We ran PBEsol on rhombohedral Al2 Ga1 In1 O6 (R3, rhombohedral) and found that its shear modulus (Hill average) is 101.3 GPa, its Young's modulus (Hill average) is 262.0 GPa, its highest zone-centre vibration of the computed cell is 677.9 cm⁻¹, its energy of mixing from InAlO3 and GaAlO3 in the R32 structure is 3.790 meV/atom, its Poisson's ratio (Hill average) is 0.293 and its longitudinal speed of sound in a polycrystal is 7.813 km/s.